DFT results

AlCuYCa (F-43m) by HSEsol (remark: without LO-TO splitting) => highest Γ-point phonon frequency 250 1/cm